DFT results

r2SCAN+rVV10 predicts that a shorted FeCAP made of (001)-oriented Pca21 Hf₀.₅Zr₀.₅O₂ and (111)-oriented, titanium-terminated TiN electrodes (8 cation planes thick, ordered alloy, at -2% biaxial strain, rock-salt TiN strained to fit the film, abrupt single-domain model, polarization counted from cubic fluorite, planes counted from the interface that the polarization points away from) (remark: not checked against measurements) has a density of states at the Fermi level in cation plane 1 of 0.22 per eV per cation, a density of states at the Fermi level in cation plane 2 of 0.011 per eV per cation, a density of states at the Fermi level in cation plane 3 of 0.0014 per eV per cation, a density of states at the Fermi level in cation plane 4 of 0.00022 per eV per cation, a density of states at the Fermi level in cation plane 5 of 0.00053 per eV per cation and a density of states at the Fermi level in cation plane 6 of 0.0074 per eV per cation.
r2SCAN meta-GGA gives the Va_{Ga} defect in gallium mononitride (GaN) (M_tot = 1 μ_B at q = -2, M_tot = 0 μ_B at q = -3) (remark: such values missed their lab check) an emission width at 0 K (hole capture at charge -3) of 0.29 eV.
r2SCAN+rVV10 gives Te replacing one P atom in isolated phosphorene a most stable charge with Fermi level in mid gap of 0.00 e.
ωB97X-D3(BJ) gives gaseous Ru(CH3C(CH2)CHC(CH2)CH2)(EtCp) a dipole moment of 1.29 D.
transition-state theory on r2SCAN+rVV10 predicts that MoCl5 adsorbed on a full inhibitor layer of acetylacetone (enol) (bound by Hacac → C5H7O2* + ½ H2; 3.3 per nm²), less one molecule per cell, on pristine Mo(110) (A = 1.54 nm² per cell) (remark: not checked against measurements; with estimated vibrations) has a Arrhenius activation energy of molecular desorption (400 °C) of 3.62 eV, a log10 of the prefactor of molecular desorption in s⁻¹ (400 °C) of 18.1, a log10 of the rate constant of molecular desorption in s⁻¹ (250 °C) of -16.9, a log10 of the rate constant of molecular desorption in s⁻¹ (400 °C) of -9.0 and a log10 of the rate constant of molecular desorption in s⁻¹ (550 °C) of -4.1.
r2SCAN+rVV10 gives Pca2₁ Hf₀.₅Zr₀.₅O₂ with an uncompensated oxygen-vacancy concentration of 1.56% of the O sublattice ((001) film, -2% biaxial strain, Hf₁₆Zr₁₆O₆₃ SQS cell, homogeneous polarization switching with polar and spacer layers interchanged) (remark: this method missed its lab check; real films switch at far lower fields) an intrinsic coercive field from the path's steepest slope (forward) of 15.1 MV/cm and an intrinsic coercive field from the path's steepest slope (backward) of 13.3 MV/cm.
r2SCAN meta-GGA predicts that interstitial H in amorphous In-Zn oxide (In:Zn = 2:1) (charge -1, with H bonded to Zn at 1.73 Å, In at 2.11 Å, In at 2.24 Å, and 2.51 Å from the nearest O) (remark: a learned potential made the glass; this method's wavenumbers just missed their lab check) has a highest harmonic wavenumber of H of 1241 cm-1 and a Bader charge of H of -0.49 e.
r2SCAN+rVV10 predicts that W(CO)₆ on clean W(110) (adsorbed without dissociation, 0.88/nm²) (remark: this method missed its lab check; partly dissociated, with a bond stretched by over 18%; at best metastable, as a reacted form is lower in r2SCAN+rVV10) has an adsorption energy (negative if bound) of -5.54 eV.